Relaxed structures from a DFT study of these cases:
- C on O's site with added H near the interface of amorphous HfO2 on amorphous In2O3
- C on O's site near the interface of amorphous HfO2 on amorphous In2O3

They can include metastable forms and reference structures, such as a clean host or a free molecule. Learned potentials proposed many of the starting structures, and made any amorphous part.

A periodic cell (CHHf40In52O157, charge +4, net moment 1 μB), relaxed in r2SCAN:
251
Lattice="11 0 0 0 11 0 0 0 26.2338" pbc="T T T"
O 10.877 9.509 0.015
Hf 5.68 5.404 0.308
O 9.539 7.172 0.294
Hf 7.73 8.138 0.26
O 5.796 9.427 0.31
O 3.963 6.349 0.447
O 1.059 0.859 0.55
O 0.007 4.558 0.454
In 1.851 5.646 0.502
In 9.824 0.24 0.633
O 7.723 0.876 0.753
O 2.749 3.658 0.976
O 2.724 9.699 1.073
In 4.158 8.232 1.263
In 5.719 0.299 1.426
In 0.788 2.894 1.435
O 3.789 1.259 1.601
O 6.596 7.058 1.599
O 8.635 9.316 1.735
O 9.929 1.953 1.919
In 10.777 8.301 1.867
In 7.937 2.789 2.036
O 1.581 7.209 2.005
O 5.648 4.488 2.057
In 2.11 0.156 2.425
O 6.106 1.956 2.698
In 4.205 3.041 2.708
O 1.109 4.706 2.935
O 8.404 4.658 2.901
O 0.219 10.156 3.068
O 1.392 1.928 3.327
In 6.7 5.823 3.29
O 4.234 7.516 3.265
O 5.611 10.179 3.338
In 7.458 9.169 3.406
In 10.241 5.259 3.573
In 2.393 6.406 3.746
O 10.174 7.397 3.729
In 10.313 1.392 3.942
O 8.284 1.974 4.115
O 3.545 4.525 4.173
O 7.227 7.453 4.505
O 2.679 10.557 4.5
In 6.354 0.98 4.615
O 4.299 2.035 4.729
In 1.658 3.55 4.714
In 4.188 9.06 4.675
O 10.516 3.379 4.832
In 0.819 9.541 5.013
O 7.859 10.408 5.005
O 6.49 4.931 5.201
O 2.282 7.996 5.274
In 8.356 3.538 5.522
O 1.369 5.537 5.615
O 9.267 5.454 5.633
In 9.173 7.488 5.593
O 10.689 0.403 5.729
In 4.815 3.799 5.783
In 3.166 0.83 6.132
O 6.691 2.462 6.232
O 5.122 10.951 6.325
In 6.216 6.667 6.399
O 4.741 8.165 6.495
O 10.482 8.858 6.517
O 1.904 2.502 6.577
In 8.964 10.416 6.718
In 10.807 4.887 6.971
In 2.648 6.71 7.014
O 4.51 5.52 7.147
O 7.733 8.034 7.053
O 9.679 3.057 7.434
In 0.272 1.482 7.522
O 4.407 2.853 7.721
O 1.894 10.86 7.68
In 5.957 1.37 7.816
In 5.699 9.444 7.877
O 1.594 4.987 8.176
O 10.139 6.495 8.216
O 7.41 10.81 8.152
O 7.393 5.174 8.325
O 10.122 10.957 8.486
In 0.394 9.187 8.591
O 1.762 7.645 8.667
In 2.695 3.406 8.769
In 5.543 4.484 8.849
In 8.245 7.115 8.897
O 4.67 0.046 9.102
In 8.584 3.503 9.218
O 6.168 7.884 9.175
O 1.28 2.034 9.453
O 6.586 2.565 9.468
In 2.6 0.272 9.701
In 0.633 6.029 9.719
O 9.401 8.708 9.825
O 10.226 4.457 10.046
In 8.589 10.844 10.016
O 4.004 4.412 10.127
O 1.331 9.859 10.543
O 9.153 1.91 10.682
In 5.536 1.164 10.838
O 6.625 10.287 10.987
In 0.173 2.929 11.098
O 7.517 6.691 11.106
In 5.692 8.373 11.11
O 7.582 4.463 11.201
O 3.866 7.382 11.23
O 3.529 1.401 11.266
O 1.544 4.672 11.463
O 0.544 7.116 11.538
C 7.267 5.585 11.663
In 9.831 8.338 11.827
In 3.491 5.405 11.918
In 2.161 8.473 11.88
O 9.039 10.306 12.086
O 6.613 1.484 12.548
In 8.224 2.796 12.515
H 6.684 5.598 12.597
O 0.921 1.679 12.723
O 10.118 3.74 12.887
In 0.125 5.536 13.013
In 2.992 2.344 13.061
O 4.369 3.89 13.124
In 10.575 0.083 13.218
O 6.172 8.619 13.175
In 7.171 10.541 13.173
O 9.38 6.979 13.336
O 0.244 9.097 13.353
O 3.35 9.266 13.374
O 3.06 6.487 13.769
O 9.243 1.575 13.992
O 1.492 3.988 14.185
O 5.702 6.154 14.22
O 7.223 3.611 14.285
In 7.548 7.295 14.287
O 3.719 1.108 14.588
Hf 0.077 2.641 14.64
Hf 4.408 7.93 14.608
In 2.353 10.492 14.747
O 8.694 9.181 14.769
Hf 5.38 4.234 14.877
O 0.385 6.34 15.004
O 0.545 0.522 15.081
O 6.948 0.342 15.153
Hf 10.581 8.213 15.167
Hf 2.263 5.521 15.464
Hf 7.952 2.231 15.645
O 1.403 8.828 15.625
O 9.665 3.652 15.655
O 6.18 8.195 15.777
O 3.55 3.951 15.862
O 3.928 9.7 16
Hf 4.954 0.575 16.205
O 8.538 6.456 16.152
O 5.925 2.521 16.321
O 3.445 7.093 16.261
Hf 8.177 10.145 16.546
O 9.211 0.88 16.563
O 0.935 2.433 16.553
O 5.834 5.212 16.731
O 10.167 9.46 16.918
Hf 9.272 4.813 17.23
Hf 6.759 7.005 17.23
O 1.725 5.07 17.349
Hf 0.152 0.756 17.421
Hf 2.377 8.501 17.365
O 8.079 3.212 17.499
O 6.274 10.613 17.463
O 3.694 1.149 17.604
Hf 2.568 3.164 17.638
O 8.008 8.462 17.831
O 1.563 10.373 17.876
O 0.665 7.508 17.998
Hf 6.287 3.887 18.118
O 4.395 3.432 18.543
O 7.651 5.526 18.484
O 10.562 4.526 18.697
O 8.48 10.504 18.803
O 1.536 1.702 18.911
Hf 10.031 8.634 18.897
O 10.125 1.574 19.03
O 5.913 7.717 19.06
O 3.32 9.114 19.073
Hf 6.641 9.683 19.178
Hf 1.172 5.851 19.298
Hf 2.973 0.179 19.361
O 3.083 6.427 19.419
O 2.13 3.941 19.596
O 8.971 7.313 19.956
O 5.024 10.681 19.953
Hf 0.226 2.98 20.096
O 6.069 4.452 20.173
O 10.506 9.986 20.27
Hf 8.975 0.637 20.443
Hf 7.166 6.364 20.409
Hf 3.971 7.758 20.449
Hf 4.088 3.623 20.53
O 0.42 7.529 20.498
O 7.2 1.806 20.576
O 3.691 1.674 20.78
O 0.292 4.95 21.117
O 7.251 10.213 21.083
O 1.95 10.747 21.168
O 9.591 2.506 21.339
O 8.506 5.099 21.288
O 5.489 6.946 21.433
Hf 5.671 0.759 21.6
Hf 0.844 9.135 21.735
Hf 7.457 3.481 21.84
O 1.112 2.491 21.926
O 3.231 4.766 21.912
Hf 9.928 6.543 21.858
O 2.737 8.104 21.956
O 7.842 7.52 22.118
O 5.381 2.816 22.201
O 9.334 0.148 22.403
O 10.017 8.543 22.642
O 4.252 10.911 22.733
Hf 2.488 1.082 22.785
Hf 8.09 9.574 22.92
Hf 1.344 4.448 22.961
O 6.418 4.907 23.014
O 0.752 6.506 23.055
Hf 10.24 1.81 23.299
Hf 6.388 6.901 23.433
O 6.786 0.373 23.502
O 8.205 2.837 23.541
Hf 4.438 4.409 23.574
O 6.169 8.912 23.638
O 0.825 0.615 23.791
O 2.994 2.844 23.755
O 1.159 9.059 23.816
O 9.381 6.259 23.937
O 4.491 6.473 23.865
O 10.799 3.676 23.982
Hf 2.58 7.321 23.962
O 2.496 5.222 24.468
Hf 5.008 10.322 24.556
Hf 10.469 7.893 24.706
O 3.144 0.471 24.844
O 8.587 9.024 24.829
O 3.508 8.919 24.924
O 9.36 1.16 25.032
Hf 7.424 1.794 25.112
O 5.049 3.852 25.421
In 9.444 4.724 25.355
O 6.913 6.565 25.372
Hf 1.759 10.159 25.522
O 5.496 1.104 25.615
O 1.256 7.314 25.564
In 3.579 2.256 25.86
O 7.816 3.628 26.192

A periodic cell (CHHf40In52O157, charge +4, net moment 1 μB), relaxed in r2SCAN:
251
Lattice="11 0 0 0 11 0 0 0 26.2338" pbc="T T T"
O 10.881 9.497 0.025
Hf 5.396 5.464 0.163
Hf 7.734 8.203 0.248
O 9.519 7.215 0.34
O 5.819 9.514 0.264
O 1.101 0.817 0.521
O 10.926 4.566 0.5
In 9.764 0.199 0.602
In 1.78 5.655 0.603
O 3.802 6.501 0.625
O 7.701 0.891 0.729
O 2.702 3.673 0.98
In 0.748 2.806 1.233
O 2.687 9.598 1.191
In 5.734 0.384 1.39
In 4.361 8.352 1.417
O 3.793 1.287 1.596
O 8.648 9.437 1.727
O 9.909 1.938 1.838
O 6.556 7.518 1.865
In 10.637 8.458 1.934
In 7.952 2.856 1.968
O 5.556 4.676 1.973
O 1.48 7.37 2.134
In 2.128 0.205 2.437
O 6.111 2.082 2.634
In 4.208 3.123 2.692
O 8.342 4.777 2.775
O 1.151 5.164 2.858
O 0.21 10.282 3.111
O 1.39 2.088 3.196
In 6.641 5.905 3.263
O 5.581 10.249 3.275
O 4.221 7.654 3.423
In 7.367 9.107 3.361
In 10.16 5.383 3.49
O 10.043 7.495 3.731
In 10.322 1.466 3.867
In 2.469 6.566 3.894
O 8.288 2.061 4.076
O 3.544 4.593 4.209
In 6.363 1.028 4.548
O 2.656 10.704 4.516
O 10.506 3.526 4.593
In 1.626 3.691 4.613
O 7.217 7.45 4.603
O 4.344 2.099 4.665
In 4.203 9.237 4.823
O 7.837 10.423 4.929
In 0.826 9.721 5.085
O 6.465 4.927 5.176
O 2.265 8.162 5.375
In 8.35 3.591 5.515
O 9.274 5.508 5.616
O 1.387 5.645 5.625
O 10.632 0.538 5.697
In 9.157 7.551 5.668
In 4.829 3.799 5.863
In 3.174 1.009 6.149
O 6.693 2.45 6.215
O 5.075 10.865 6.22
O 1.752 2.613 6.415
In 6.282 6.618 6.446
O 4.73 8.079 6.545
O 10.451 8.974 6.511
In 8.933 10.529 6.664
In 10.824 4.966 6.973
In 2.683 6.8 7.053
O 7.708 8.078 7.151
O 4.499 5.488 7.286
O 9.635 3.178 7.377
In 0.261 1.606 7.505
O 4.171 2.501 7.509
O 1.858 10.951 7.619
In 5.953 1.387 7.815
In 5.703 9.43 7.851
O 7.383 10.779 8.104
O 1.631 5.044 8.166
O 10.168 6.579 8.186
O 7.37 5.351 8.327
O 10.091 0.113 8.427
In 0.396 9.295 8.574
In 2.85 3.525 8.732
O 1.773 7.733 8.67
In 8.319 7.213 9.013
O 4.684 0.007 9.06
In 8.478 3.597 9.217
O 5.99 7.758 9.153
In 5.494 5.618 9.306
O 1.363 2.158 9.381
O 6.713 2.376 9.456
In 2.642 0.373 9.625
In 0.649 6.073 9.696
O 9.538 8.853 9.707
O 10.217 4.499 9.997
In 8.59 10.971 9.982
O 4.05 4.43 10.132
O 1.407 9.951 10.478
O 9.212 1.984 10.681
In 5.572 1.2 10.83
O 6.632 10.308 10.95
In 0.186 2.951 11.045
In 5.783 8.376 11.141
O 3.566 1.441 11.232
O 7.559 4.453 11.201
O 3.905 7.329 11.201
C 6.638 5.303 11.286
O 7.747 7.384 11.373
O 1.571 4.72 11.455
O 0.578 7.178 11.469
In 9.801 8.346 11.747
In 2.2 8.521 11.769
In 3.534 5.356 11.984
O 9.059 10.348 12.007
H 6.322 5.493 12.335
O 6.68 1.51 12.52
In 8.272 2.852 12.545
O 0.936 1.674 12.672
O 10.185 3.747 12.892
In 0.209 5.534 12.969
In 3.018 2.321 13.08
O 4.489 3.812 13.125
In 7.213 10.575 13.143
In 10.578 0.084 13.192
O 6.008 8.72 13.223
O 0.26 9.126 13.301
O 9.616 6.954 13.383
O 3.274 9.112 13.43
In 7.607 7.325 13.625
O 3.58 6.27 13.949
O 9.264 1.57 13.988
O 1.614 3.928 14.158
O 7.26 3.564 14.333
O 3.687 1.012 14.55
Hf 0.129 2.644 14.608
O 6.193 6.208 14.637
O 8.63 9.119 14.569
In 2.284 10.411 14.732
Hf 4.519 8.043 14.753
Hf 5.434 4.209 14.911
O 0.626 6.326 14.893
O 6.916 0.317 15.115
O 0.543 0.544 15.072
Hf 10.531 8.086 15.085
Hf 2.4 5.492 15.513
Hf 7.983 2.135 15.674
O 9.705 3.564 15.697
O 1.312 8.802 15.668
O 6.28 8.449 15.827
O 3.587 3.845 15.89
O 3.892 9.702 16.014
Hf 4.924 0.581 16.199
O 8.882 6.401 16.151
O 5.923 2.51 16.295
O 3.444 7.129 16.337
Hf 8.038 9.945 16.444
O 9.171 0.702 16.55
O 0.943 2.439 16.564
Hf 6.991 6.801 16.715
O 5.729 5.168 16.808
O 9.981 9.166 16.809
Hf 9.343 4.71 17.289
Hf 0.125 0.776 17.386
O 1.798 5.051 17.391
Hf 2.298 8.486 17.399
O 8.082 3.143 17.529
O 6.268 10.675 17.46
O 3.638 1.104 17.595
Hf 2.583 3.112 17.659
O 7.799 8.317 17.841
O 1.47 10.351 17.876
Hf 6.293 3.852 18.141
O 0.679 7.462 18.118
O 7.641 5.527 18.378
O 4.412 3.344 18.577
O 10.617 4.452 18.757
Hf 9.925 8.588 18.838
O 8.503 10.328 18.79
O 1.506 1.658 18.926
O 10.092 1.527 19.011
Hf 6.573 9.638 19.135
O 3.184 9.011 19.192
Hf 2.918 0.117 19.38
Hf 1.214 5.806 19.379
O 5.825 7.775 19.371
O 2.129 3.866 19.642
O 3.154 6.249 19.607
O 9.051 7.184 19.931
O 4.962 10.691 19.897
Hf 0.226 2.911 20.122
O 6.086 4.439 20.167
Hf 7.125 6.378 20.311
O 10.496 9.868 20.265
Hf 8.948 0.556 20.402
O 7.189 1.764 20.547
Hf 4.059 3.616 20.537
Hf 4.024 7.646 20.557
O 0.505 7.396 20.659
O 3.645 1.651 20.8
O 7.194 10.19 21.047
O 0.287 4.88 21.187
O 1.929 10.692 21.199
O 9.575 2.446 21.315
O 8.44 5.091 21.313
Hf 5.625 0.729 21.537
O 5.475 6.676 21.616
Hf 7.454 3.437 21.82
Hf 0.842 9.06 21.758
Hf 9.902 6.497 21.856
O 1.075 2.426 21.984
O 3.196 4.705 21.991
O 7.815 7.543 22.031
O 2.776 7.995 22.101
O 5.366 2.795 22.169
O 9.317 0.086 22.356
O 10.013 8.489 22.67
O 4.251 10.856 22.712
Hf 2.474 1.015 22.803
Hf 8.051 9.526 22.888
Hf 1.312 4.4 23.029
O 6.484 4.736 23.218
Hf 10.236 1.729 23.263
O 0.584 6.391 23.264
O 6.772 0.273 23.48
O 8.229 2.722 23.484
Hf 6.573 6.743 23.48
Hf 4.452 4.331 23.576
O 6.189 8.769 23.695
O 0.814 0.517 23.793
O 2.976 2.777 23.802
O 1.161 8.957 23.862
O 10.774 3.588 24.048
O 9.111 6.266 23.951
Hf 2.638 7.26 24.066
O 4.645 6.323 24.179
O 2.499 5.188 24.512
Hf 5.036 10.268 24.525
Hf 10.462 7.833 24.72
O 8.6 9.03 24.825
O 3.144 0.375 24.856
O 9.35 1.066 24.995
O 3.533 8.862 24.971
Hf 7.423 1.736 25.062
In 9.395 4.678 25.309
O 4.954 3.785 25.471
Hf 1.782 10.054 25.55
O 5.48 1.097 25.551
O 6.875 6.571 25.585
O 1.262 7.306 25.652
In 3.532 2.189 25.857
O 7.845 3.533 26.122

A periodic cell (CHHf40In52O157, charge +4, net moment 1 μB), relaxed in r2SCAN:
251
Lattice="11 0 0 0 11 0 0 0 26.2338" pbc="T T T"
O 10.857 9.484 0.036
Hf 5.691 5.379 0.306
O 9.526 7.151 0.299
Hf 7.712 8.119 0.267
O 5.794 9.408 0.322
O 0.003 4.524 0.422
In 1.845 5.616 0.465
O 3.964 6.306 0.456
In 9.804 0.217 0.638
O 1.029 0.837 0.553
O 7.703 0.854 0.764
O 2.732 3.632 1.001
O 2.709 9.689 1.089
In 4.141 8.211 1.215
In 5.704 0.274 1.449
In 0.748 2.865 1.418
O 3.782 1.25 1.64
O 6.586 7.014 1.589
O 8.63 9.268 1.781
In 10.754 8.262 1.905
O 9.892 1.906 1.966
In 7.91 2.753 2.04
O 1.563 7.173 1.969
O 5.675 4.452 2.059
In 2.09 0.141 2.435
O 6.094 1.92 2.74
In 4.226 3.055 2.739
O 8.454 4.656 2.731
O 1.079 4.671 2.918
O 0.221 10.115 3.09
O 4.196 7.559 3.235
O 1.327 1.888 3.298
In 6.786 5.775 3.261
O 5.62 10.179 3.373
In 7.489 9.181 3.483
In 10.218 5.21 3.591
In 2.385 6.402 3.705
O 10.321 7.358 3.851
In 10.272 1.386 4.004
O 8.235 2 4.185
O 3.536 4.575 4.212
O 7.42 7.393 4.458
In 1.691 3.502 4.621
In 4.136 9.107 4.629
O 2.649 10.612 4.574
In 6.29 0.994 4.686
O 4.242 2.123 4.76
O 10.526 3.336 4.9
In 0.819 9.552 5.032
O 7.789 10.434 5.074
O 6.408 4.936 5.187
O 2.292 7.974 5.274
O 9.189 5.315 5.538
In 8.277 3.481 5.637
O 1.298 5.491 5.58
O 10.588 0.357 5.781
In 9.461 7.297 5.81
In 4.755 3.833 5.95
In 3.126 0.967 6.222
In 6.32 6.774 6.181
O 6.571 2.512 6.322
O 5.056 0.06 6.391
O 4.926 8.277 6.368
O 1.662 2.472 6.451
O 10.579 8.876 6.605
In 8.914 10.294 6.772
In 10.902 4.539 6.872
In 2.482 6.605 6.944
O 4.451 5.687 7.109
O 7.866 8.002 7.078
In 0.211 1.44 7.584
O 9.549 2.991 7.553
O 4.09 2.646 7.741
O 1.85 10.874 7.716
O 10.124 6.28 7.803
In 5.85 1.455 7.936
In 5.631 9.519 7.86
O 7.346 10.749 8.128
O 1.65 4.903 8.266
O 7.268 5.246 8.454
O 1.769 7.645 8.583
In 0.504 9.291 8.601
O 10.031 10.914 8.587
In 8.38 7.001 8.86
In 5.319 5.859 9.021
O 6.043 7.834 9.124
O 4.654 10.962 9.198
In 2.845 3.507 9.28
In 8.474 3.654 9.33
O 1.26 2.051 9.445
In 0.472 6.202 9.502
O 6.916 2.071 9.616
In 2.615 0.341 9.697
O 9.934 8.115 9.744
In 8.419 0.263 9.988
O 10.239 4.615 10.095
O 4.414 4.559 10.214
O 1.477 9.818 10.506
O 9.252 2.1 10.771
In 5.535 1.107 10.982
O 6.665 10.272 11.002
O 3.564 1.637 11.119
In 0.18 2.983 11.096
O 7.582 6.84 11.082
O 3.972 7.333 11.082
In 5.785 8.389 11.161
O 7.591 4.543 11.278
O 2.029 4.093 11.439
O 0.818 6.891 11.549
C 7.209 5.721 11.711
In 9.96 8.328 11.768
O 9.145 10.305 11.819
In 2.266 8.43 11.857
In 3.627 5.43 11.996
H 6.181 5.742 12.125
In 8.221 2.885 12.531
O 6.746 1.421 12.607
O 0.863 1.695 12.756
O 10.142 3.872 12.928
In 2.919 2.534 12.955
In 0.249 5.587 13.093
O 4.493 3.924 13.21
O 6.087 8.655 13.192
O 0.355 9.134 13.203
In 7.299 10.42 13.205
In 10.447 0.062 13.284
O 3.404 9.318 13.306
O 9.572 7.045 13.378
O 3.245 6.53 13.784
O 9.243 1.676 13.994
In 7.888 5.983 14.057
O 1.509 4.112 14.182
O 7.33 3.842 14.334
O 3.67 1.227 14.494
O 8.906 9.591 14.524
Hf 0.109 2.687 14.621
Hf 4.612 8.125 14.62
In 2.349 10.583 14.61
O 5.862 6.238 14.684
Hf 5.327 4.223 15.028
O 6.922 0.372 15.143
O 0.513 0.567 15.093
O 0.473 6.434 15.066
Hf 10.588 8.299 15.053
Hf 2.333 5.646 15.524
O 1.392 8.944 15.544
Hf 7.985 2.186 15.662
O 9.682 3.644 15.696
O 6.314 8.557 15.824
O 3.506 3.977 15.888
O 3.949 9.8 15.879
O 8.501 6.32 16.062
Hf 4.934 0.614 16.156
O 5.926 2.567 16.23
O 3.49 7.21 16.28
O 0.954 2.499 16.535
Hf 8.088 10.036 16.451
O 9.166 0.821 16.567
O 10.045 9.251 16.805
O 5.687 5.177 16.917
Hf 6.698 6.993 16.962
Hf 9.258 4.769 17.302
Hf 2.296 8.566 17.311
Hf 0.134 0.844 17.391
O 1.782 5.129 17.389
O 8.063 3.173 17.523
O 6.266 10.744 17.495
O 3.652 1.136 17.567
Hf 2.563 3.192 17.668
O 7.935 8.38 17.799
O 1.439 10.402 17.869
O 0.698 7.533 18.028
Hf 6.298 3.871 18.213
O 7.645 5.545 18.435
O 4.405 3.355 18.571
O 10.593 4.519 18.713
O 8.517 10.405 18.766
O 1.512 1.728 18.899
Hf 9.981 8.643 18.862
O 10.093 1.591 19.015
O 5.862 7.714 19.002
O 3.234 9.12 19.015
Hf 6.615 9.66 19.115
Hf 1.203 5.876 19.337
Hf 2.934 0.179 19.351
O 3.11 6.392 19.539
O 2.13 3.94 19.62
O 8.988 7.302 19.936
O 4.964 10.571 19.989
Hf 0.21 2.981 20.115
O 6.051 4.474 20.196
Hf 7.146 6.407 20.326
O 10.483 9.971 20.271
Hf 8.954 0.606 20.416
Hf 3.996 7.818 20.423
O 7.168 1.805 20.544
Hf 4.07 3.613 20.55
O 0.42 7.508 20.527
O 3.688 1.648 20.758
O 7.243 10.207 21.036
O 0.27 4.935 21.135
O 1.925 10.753 21.157
O 9.568 2.488 21.33
O 8.458 5.111 21.263
O 5.49 6.95 21.413
Hf 5.651 0.728 21.577
Hf 0.83 9.128 21.727
Hf 7.431 3.484 21.834
O 1.095 2.48 21.937
O 3.196 4.725 21.948
Hf 9.904 6.537 21.851
O 2.747 8.127 21.952
O 7.83 7.529 22.088
O 5.356 2.803 22.19
O 9.303 0.139 22.383
O 10.007 8.534 22.648
O 4.231 10.915 22.742
Hf 2.463 1.069 22.801
Hf 8.07 9.557 22.907
Hf 1.316 4.438 22.978
O 6.4 4.873 23.052
O 0.733 6.495 23.069
Hf 10.211 1.793 23.291
Hf 6.381 6.878 23.402
O 6.76 0.352 23.486
O 8.178 2.801 23.524
Hf 4.418 4.388 23.592
O 6.151 8.893 23.63
O 0.798 0.6 23.795
O 2.972 2.818 23.786
O 4.478 6.457 23.849
O 1.152 9.052 23.812
O 9.353 6.25 23.932
Hf 2.573 7.316 23.94
O 10.76 3.659 23.979
O 2.479 5.214 24.483
Hf 4.994 10.308 24.55
Hf 10.457 7.877 24.706
O 8.567 9.01 24.827
O 3.122 0.443 24.864
O 3.503 8.892 24.947
O 9.336 1.137 25.034
Hf 7.404 1.773 25.105
O 5.026 3.823 25.438
In 9.415 4.716 25.358
O 6.894 6.564 25.361
Hf 1.737 10.128 25.533
O 5.482 1.073 25.628
O 1.254 7.316 25.557
In 3.563 2.228 25.884
O 7.788 3.602 26.174

A periodic cell (CHHf40In52O157, charge +4, net moment 1 μB), relaxed in r2SCAN:
251
Lattice="11 0 0 0 11 0 0 0 26.2338" pbc="T T T"
O 10.861 9.488 0.031
Hf 5.671 5.396 0.303
O 9.51 7.167 0.315
Hf 7.694 8.132 0.293
O 5.764 9.41 0.311
O 10.991 4.516 0.419
O 3.943 6.322 0.431
O 1.02 0.845 0.531
In 1.827 5.612 0.508
In 9.787 0.205 0.656
O 7.692 0.845 0.757
O 2.721 3.639 0.969
O 2.711 9.726 1.055
In 4.092 8.211 1.246
In 0.742 2.854 1.405
In 5.686 0.275 1.451
O 3.769 1.266 1.629
O 6.558 7.018 1.582
O 8.618 9.286 1.779
In 10.765 8.266 1.916
O 9.884 1.897 1.963
In 7.909 2.754 2.044
O 5.664 4.452 2.037
O 1.607 7.215 1.965
In 2.089 0.144 2.438
O 6.091 1.923 2.729
In 4.224 3.055 2.74
O 8.46 4.672 2.677
O 1.096 4.696 2.891
O 0.224 10.112 3.08
In 6.791 5.765 3.244
O 1.321 1.895 3.276
O 4.188 7.568 3.253
O 5.604 10.182 3.36
In 7.471 9.189 3.487
In 10.217 5.186 3.572
In 2.374 6.416 3.732
O 10.339 7.331 3.825
In 10.264 1.393 4.009
O 8.231 2.027 4.178
O 3.541 4.571 4.19
O 7.429 7.385 4.429
In 1.703 3.5 4.606
In 4.126 9.121 4.647
O 2.64 10.624 4.565
In 6.281 1 4.678
O 4.236 2.114 4.753
O 10.543 3.347 4.865
In 0.818 9.569 5.046
O 7.786 10.456 5.055
O 6.413 4.917 5.161
O 2.279 7.985 5.299
O 9.197 5.306 5.527
In 8.261 3.489 5.648
O 1.324 5.484 5.583
O 10.578 0.344 5.773
In 9.475 7.288 5.778
In 4.748 3.826 5.941
In 6.315 6.763 6.146
In 3.12 0.962 6.235
O 6.56 2.502 6.317
O 5.039 0.032 6.372
O 1.645 2.455 6.436
O 4.915 8.252 6.358
O 10.571 8.862 6.602
In 8.896 10.266 6.762
In 10.922 4.521 6.861
In 2.477 6.608 6.976
O 7.868 7.989 7.038
O 4.442 5.666 7.084
O 9.563 2.96 7.513
In 0.212 1.407 7.585
O 4.085 2.614 7.734
O 1.83 10.825 7.73
O 10.158 6.271 7.792
In 5.842 1.42 7.914
In 5.609 9.487 7.856
O 7.327 10.722 8.115
O 1.646 4.878 8.286
O 7.296 5.191 8.403
O 1.757 7.626 8.647
In 0.462 9.248 8.62
O 10.017 10.877 8.587
In 8.383 6.96 8.796
In 5.351 5.82 8.976
O 6.041 7.816 9.116
O 4.627 10.904 9.199
In 2.862 3.474 9.286
In 8.482 3.575 9.275
O 1.254 2.009 9.438
In 0.458 6.158 9.531
O 6.919 2.036 9.59
In 2.574 0.269 9.719
O 9.855 8.092 9.767
In 8.415 0.211 9.975
O 10.185 4.591 10.093
O 4.438 4.566 10.216
O 1.369 9.796 10.616
O 9.268 2.026 10.763
In 5.528 1.067 10.928
O 7.283 6.612 11
O 6.684 10.238 10.998
O 3.56 1.574 11.1
In 0.188 2.981 11.065
O 3.945 7.335 11.131
In 5.731 8.395 11.145
O 7.567 4.421 11.239
O 2.061 4.019 11.384
O 0.725 6.831 11.621
C 7.17 5.536 11.652
In 9.982 8.288 11.798
In 2.219 8.347 11.908
O 9.137 10.257 11.92
In 3.579 5.413 11.98
In 8.246 2.808 12.548
O 6.705 1.407 12.571
H 6.64 5.562 12.613
O 0.932 1.677 12.734
In 2.949 2.483 12.91
O 10.156 3.731 12.882
In 10.63 0.064 13.119
O 9.212 6.865 13.09
O 4.44 3.912 13.176
In 10.927 5.582 13.187
O 6.229 8.633 13.201
In 7.324 10.495 13.191
O 3.398 9.284 13.307
O 0.289 9.045 13.372
O 3.067 6.561 13.74
O 9.282 1.543 13.978
O 1.403 4.119 14.194
O 7.255 3.638 14.29
O 5.718 6.188 14.28
In 7.595 7.297 14.303
O 3.71 1.228 14.491
Hf 0.108 2.599 14.625
Hf 4.465 8.012 14.64
In 2.434 10.555 14.684
O 8.779 9.195 14.78
Hf 5.406 4.261 14.908
O 0.545 0.443 15.048
O 6.995 0.356 15.149
O 0.348 6.49 15.07
Hf 10.724 8.394 15.3
Hf 2.262 5.584 15.449
Hf 7.974 2.235 15.633
O 9.696 3.642 15.634
O 1.54 8.941 15.748
O 6.252 8.242 15.794
O 4.112 9.784 15.803
O 3.535 4.025 15.862
Hf 4.964 0.63 16.132
O 8.48 6.39 16.12
O 5.936 2.561 16.298
O 3.441 7.164 16.266
O 0.974 2.377 16.513
O 9.223 0.911 16.578
Hf 8.168 10.177 16.562
O 5.786 5.235 16.797
O 10.209 9.609 16.988
Hf 9.269 4.806 17.201
Hf 6.774 7.007 17.233
O 1.651 5.082 17.299
Hf 0.167 0.705 17.433
O 6.27 10.662 17.443
O 3.644 1.125 17.52
O 8.075 3.223 17.481
Hf 2.558 3.199 17.599
Hf 2.345 8.391 17.553
O 8.064 8.46 17.801
O 0.505 7.492 17.934
Hf 6.286 3.889 18.133
O 1.522 10.288 18.069
O 4.393 3.372 18.544
O 7.665 5.527 18.495
O 10.535 4.497 18.687
O 8.431 10.517 18.817
O 1.561 1.744 18.896
Hf 9.983 8.664 18.935
O 10.152 1.528 19.038
O 3.523 9.193 19.028
O 2.892 6.725 19.146
O 5.941 7.734 19.058
Hf 6.582 9.731 19.168
Hf 1.069 5.846 19.271
Hf 2.995 0.224 19.352
O 2.142 4.024 19.558
O 5.061 10.847 19.922
O 8.944 7.324 19.981
Hf 0.226 2.968 20.088
O 6.04 4.466 20.166
O 10.436 10 20.337
Hf 7.145 6.376 20.413
Hf 3.933 7.768 20.422
Hf 8.956 0.642 20.462
Hf 4.078 3.608 20.529
O 0.391 7.564 20.471
O 7.196 1.831 20.595
O 3.63 1.692 20.828
O 0.266 4.956 21.087
O 7.215 10.213 21.091
O 1.944 10.731 21.147
O 9.596 2.5 21.331
O 8.492 5.106 21.293
O 5.436 6.947 21.402
Hf 5.675 0.783 21.636
Hf 0.81 9.152 21.747
O 1.113 2.505 21.9
Hf 7.443 3.498 21.853
O 3.228 4.812 21.862
Hf 9.901 6.552 21.874
O 2.711 8.108 21.917
O 7.802 7.517 22.13
O 5.367 2.829 22.201
O 9.281 0.164 22.43
O 9.983 8.544 22.662
O 4.239 10.904 22.727
Hf 2.482 1.084 22.766
Hf 1.326 4.446 22.935
Hf 8.057 9.573 22.934
O 6.39 4.926 23
O 0.75 6.507 23.005
Hf 10.217 1.809 23.31
Hf 6.341 6.914 23.437
O 6.762 0.373 23.522
O 8.184 2.823 23.537
Hf 4.405 4.42 23.565
O 6.13 8.921 23.629
O 2.977 2.854 23.719
O 0.802 0.606 23.756
O 1.13 9.05 23.823
O 10.774 3.689 23.949
O 9.38 6.258 23.947
O 4.45 6.486 23.85
Hf 2.536 7.315 23.956
O 2.477 5.213 24.438
Hf 4.974 10.318 24.571
Hf 10.432 7.901 24.736
O 3.12 0.488 24.832
O 8.544 9.025 24.85
O 3.468 8.921 24.921
O 9.353 1.171 25.055
Hf 7.404 1.784 25.126
O 5.029 3.85 25.397
In 9.411 4.717 25.36
O 6.893 6.568 25.358
O 1.214 7.26 25.545
Hf 1.725 10.181 25.518
O 5.471 1.095 25.635
In 3.575 2.256 25.87
O 7.782 3.606 26.171
